Computed values

| formula | space group | system | theory | remark | result |
|---|---|---|---|---|---|
| PtAl2 | Fm-3m | freestanding 0.63 nm thick membrane with (110) surface orientation, made, 3-layer slab | DFT-r2SCAN | this method missed its lab check on elements' work functions | work function 4.59 eV |
| Cu | Fm-3m | freestanding 1.07 nm thick membrane with (100) surface orientation, made, 6 layers of atoms, upper face decorated with ordered chlorine adatoms at an areal density of 7.8 nm⁻² | DFT-r2SCAN | this method missed its lab check on elements' work functions | average work function of the top and bottom surfaces 4.93 eV |
| clean Ru(10-10) surface after uptake of 4.4 I atoms/nm² | - | 0.92 nm² supercell | r2SCAN+rVV10 | r2SCAN+rVV10's magnetism here may be an artefact; this method missed its lab check on level shifts | work function 4.78 eV; change in surface work function compared with the surface before modification -0.08 eV |
| Pt2Si | I4/mmm | freestanding 1.83 nm thick membrane with (112) surface orientation, made, 9-layer slab | DFT-r2SCAN | this method missed its lab check on elements' work functions | work function 5.27 eV |
| clean Rh(100) surface after uptake of 7.0 Br atoms/nm² | - | 1.15 nm² supercell | r2SCAN+rVV10 | its electronic state is in doubt; r2SCAN+rVV10's magnetism here may be an artefact; this method missed its lab check on level shifts | work function 4.45 eV; change in surface work function compared with the surface before modification -0.76 eV |
| CuAl2 | I4/mcm | free-standing 0.75 nm thick (101) film, 12 atomic layers, both faces Al-terminated and cut 0.34 Å above the next Cu layer, with 4.3 Cl atoms/nm² adsorbed in an ordered layer on the top face | PBEsol on rescaled r2SCAN geometries | this method missed its lab check on elements' work functions | average work function of the top and bottom surfaces 4.61 eV |
| TiSi2 | Cmcm | freestanding 2.93 nm thick membrane with (010) surface orientation, made, 21-atomic-layer slab, Si-terminated on both sides, unrelaxed spacing of 1.99 Å to the subsurface Ti layer | RPBE on rescaled r2SCAN geometries | this method missed its lab check on elements' work functions | work function 5.04 eV |
| NbP | I4_1md | freestanding 1.09 nm thick membrane with (112) surface orientation, made, 10 atomic planes, different top and bottom terminations (top: Nb), ordered array of 3.4 F adatoms per nm² on the upper surface | RPBE on rescaled r2SCAN geometries | this method missed its lab check on elements' work functions | average work function of the top and bottom surfaces 4.30 eV |